First-principles data

Within r2SCAN+rVV10, the reaction O-H* + Ru(acac)3 → O-Ru(acac)2* + Hacac (Ru(acac)3 = tris(acetylacetonato)ruthenium) at a full inhibitor layer of acetic acid (bound by AcOH + OH* → C2H3O2* + H2O; 3.4 per nm²), less one molecule per cell, on amorphous SiO2 surface bearing 4.1 OH groups per nm² (1.45 nm² periodic slab model) (remark: one patch of a glass that a learned potential made; the slab has a lower form) is found to have a reacting H-O distance at the transition state (shorter of two) of 1.19 Å, a longer forming-or-breaking H-O distance at the TS of 1.24 Å, a shortest reacting Ru–O distance at the TS (of 3) of 2.02 Å and a longest reacting Ru–O bond distance in the transition-state structure, of 3 of 3.36 Å.